First-principles data

LaRuSi2 [P2_1/m, no. 11]
functional: PET-MAD-S 1.6 (machine-learned potential)
formation energy: -0.89 eV/atom

V5W3Sn [Imm2]
functional: PBEsol
formation energy: 0.04 eV/atom